Calculated properties

r2SCAN gives a neutral Hg vacancy in Pt2HgSe3 (P-3m1) (36-atom cell, from the pure elements) (remark: doubtful: it includes the strain energy of another functional's geometry) a ΔEf of 0.66 eV.

PBEsol predicts that the (10-10) surface of TiMoN2 (P-3m1) (7.4 Å film) has a surface formation energy of 2.30 J m⁻².